Computed values

1. Hf3GeN (Cmcm): PBEsol density of states within about 0.2 eV of the Fermi energy 0.381 states/eV per atom
2. B₆P₃AsSb₂ (P3m1): HSE06 theoretical lowest direct bandgap 1.987 eV
3. HfCo6Ge6 (P6/mmm), +1.6% biaxial strain in the (10-10) plane: PET-MAD-S 1.6 (machine-learned potential) cell volume per atom 13.1 Å³ per atom
4. NiAu₈ (I4/mmm): PBEsol unit cell dimension a 8.575 Å, unit cell dimension c 3.988 Å, D_calc 18.51 g/cm3, average distance from each atom to its closest neighbor 2.796 Å